Simulation summary

Within r²SCAN+rVV10, C13H16BNO2 (space group C2/c) is found to have a main component Vzz of the EFG tensor at B of 2.92 ×10²¹ V/m², a ηQ(B) of 0.51, an absolute value of eQV_zz/h at the boron nucleus of 2.87 MHz, a highest NQR transition frequency for B of 1.49 MHz, a main component Vzz of the EFG tensor at O of 13.3 ×10²¹ V/m² and a ηQ(O) of 0.22. Within hybrid DFT (HSE06), PdCeTlSe3 (space group P21/m) is found to have a calculated band gap including spin-orbit coupling of 0.00 eV. GaAg2TlS4 (space group I-4) was studied in DFT (r2SCAN), where its energy separation ΔE to the next valence band equals 0.05 eV. Zn4Pt5Rh (space group P4/mmm) was studied in DFT (r2SCAN), where its Rh-site μ_spin magnitude (incl. SOC) equals 1.04 μ_B and its total spin moment (SOC included) equals 1.49 μB per formula unit. Y2MgIr2 (space group C2/c) was studied in DFT (r2SCAN), where its optical absorption per unit volume of a small spherical particle in water between 400 and 700 nm equals 14 μm²/μm³ and its optical absorption per unit volume of a small spherical particle in water between 700 and 1350 nm equals 5.1 μm²/μm³. Ir3Mg2P (space group R-3m) was studied in DFT (r2SCAN), where its spectral width of the indefinite-permittivity range equals 0.00 eV and its interband ε2 averaged over 800–2500 nm equals 46. Within r²SCAN+rVV10 shifted to the HSE06 gap, InTeO3Cl (space group P21/c) is found to have an absorption threshold for vertical transitions at α = 1 μm⁻¹ of 4.53 eV, a calculated offset of the absorption onset above the band gap of 0.09 eV, an absorption threshold for vertical transitions at α = 10 μm⁻¹ of 4.94 eV, a linear absorption coefficient (direct transitions, 589 nm) of 0.00 per μm and an ideal solar conversion efficiency of a 0.5 micron thick PV cell without phonon-assisted absorption of 0.0 %. Within DFT (r2SCAN), IrFeTi6 (space group I4/mmm) is found to have a largest sphere-integrated spin magnetisation of 1.77 μ_B. AgPa2NbO8 (space group I-4) was studied in DFT (r2SCAN), where its dNN(Nb–O) equals 1.88 angstrom, its dNN(Pa–O) equals 2.16 angstrom and its dNN(Ag–O) equals 2.37 angstrom. Bi5V2O12 (space group C2) was studied in r²SCAN+U, where its Néel temperature equals 3.2 K, its mean-field critical temperature equals 8.0 K, its Curie–Weiss temperature equals -2.9 K, its magnon energy bandwidth equals 5.5 meV and its max. magnon speed equals 3.2 km/s. AlMnPd2 (space group P4/mmm) was studied in DFT (r2SCAN), where its color coordinate L* equals 79, its CIE 1976 a* coordinate equals 1, its b* coordinate in CIELAB colour space equals -1 and its chroma in the CIE L*a*b* colour space equals 1. Mo2WTe2S4 (space group P3m1) was studied in r²SCAN+rVV10, where its cell volume per atom equals 20.9 Å3/atom. Within DFT (r2SCAN), P2Se2O9 (space group Cc) is found to have a mean net atomic charge of P from Bader analysis of 3.86 e, a mean net atomic charge of Se from Bader analysis of 2.19 e and a mean net atomic charge of O from Bader analysis of -1.34 e. Cu2Cs2F7 (space group C2/m) was studied in DFT (r2SCAN), where its me* (DOS) equals 21 mₑ, its CB effective density of states at 300 K equals 2.4e+21 cm^-3, its E(next same-spin CB) − E(lowest CB) equals 0.52 eV, its mh equals 9.6 mₑ, its mh* (DOS) equals 12 mₑ and its VB effective density of states at 300 K equals 1.1e+21 cm^-3. Within DFT (r2SCAN), ZnAg3Mg6 (space group P21/m) is found to have a ΔHf of -0.14 eV atom⁻¹. Within DFT (r2SCAN), Sn3Zr5S (space group P63/mcm) is found to have an interband ε2 averaged over 800–2500 nm of 32.